{"formula": "ZrBi", "sg": "Cmcm", "xc": "vdW-DF3-opt2", "magnetic moment per atom [μB per atom]": 0.00}
{"formula": "rhombohedral FeTe6O13", "sg": "R-3, no. 148", "xc": "r2SCAN+U", "magnetic moment per atom [μB per atom]": 0.00}